Calculated properties

At the r2SCAN meta-GGA level, Rb2NaCO3F (No. 5) shows a net spin moment of 0.0 μB per atom.
According to r2SCAN meta-GGA, Mg2Na2Si2O7 (No. 162) has a net spin moment of 0.0 μB per atom.
According to r2SCAN meta-GGA, Ba4InSbO8 (Cmmm) has a net spin moment of 0.0 μB per atom.
At the r2SCAN meta-GGA level, half-Heusler TiPtGe (F-43m) shows a net spin moment of 0.0 μB per atom.
At the r2SCAN+U+rVV10 level, VCu2O5 (No. 14) shows a net spin moment of 0.0 μB per atom.
At the r2SCAN+rVV10 level, phosphorus pentaselenide (No. 43) shows a net spin moment of 0.0 μB per atom.
According to r2SCAN meta-GGA, In3PdBa (No. 63) has a net spin moment of 0.0 μB per atom.
At the r2SCAN meta-GGA level, CrBaN2 (No. 64) shows a net spin moment of 0.0 μB per atom.